Simulation summary

We ran hybrid DFT (HSE06) on an O vacancy with added 2 H near the interface of amorphous La2O3 on amorphous SiO2 (6.0 Å into the amorphous SiO2 from interface 1) (remark: one site in one model; a metastable level; the passivant doesn't stay bonded at the defect; the defect moves or rebonds away from this site; includes a wider rearrangement of the stack; its rebonding leaves an atom further out short of a bond; an unsure charge correction; this method missed its lab check) and found that its E(+4/+3) − EV, with EV of amorphous La2O3 is 1.19 eV.